r2SCAN-D4//ωB97X-D3(BJ) run on homogeneous gas reaction in which NbCl5 and Al(CH3)3 swap ligands to yield Nb(CH3)Cl4 and Al(CH3)2Cl (remark: not checked against measurements) finished: enthalpy of the singlet transition state for step 2 of 2 relative to the separated reactants at 298 K = -54.1 kJ mol⁻¹
harmonic transition-state theory on rev-vdW-DF2 run on the reaction Ru(Me-amd)2(CO)2* + O* → Ru(Me-amd)(CO)2* + CH3NC(CH3)(O)NCH3* on Ru(10-15), Me-amd: N,N'-dimethylacetamidinate (remark: this method missed its lab check on barriers; a much lower path may exist; only an estimate, as no saddle converged; further bonds break past the saddle) finished: log10 of the forward rate constant in s⁻¹ at 200 °C, per site at unit coverages = -13.1, log10 of the forward rate constant in s⁻¹ at 300 °C, per site at unit coverages = -8.3, log10 of the forward rate constant in s⁻¹ at 400 °C, per site at unit coverages = -4.9, log10 of the reverse rate coefficient in s⁻¹ per surface site at 300 °C, for unit coverages of the reacting species = -10.6
r2SCAN+rVV10 run on Ga2O3 with an amorphous structure, reaction Ga-O + H2O → Ga-OH + H-O of one molecule with one Ga-O bond, scissile bond of 1.79 Å chosen to give a low-energy product, attacked Ga center 4-fold coordinated by O, departing O 2-fold by Ga with a bond angle of 103° (remark: this method missed its lab check on reaction energies; a learned potential made the glass; other bonds change too; the search is unsure in glasses with a metal; the attacked bond doesn't fully break) finished: E(product) − E(empty glass) − E(free molecule) = -1.34 eV
LAK run on CuAuSn (space group I4/mmm), r2SCAN structure finished: areal ballistic conductance for transport normal to the (001) plane = 0.502 ×10¹⁵ S/m², areal ballistic conductance for transport normal to the (100) plane = 0.750 ×10¹⁵ S/m², areal ballistic conductance for transport normal to the (110) plane = 0.718 ×10¹⁵ S/m², areal ballistic conductance for transport normal to the (101) plane = 0.749 ×10¹⁵ S/m², areal ballistic conductance for transport normal to the (111) plane = 0.719 ×10¹⁵ S/m²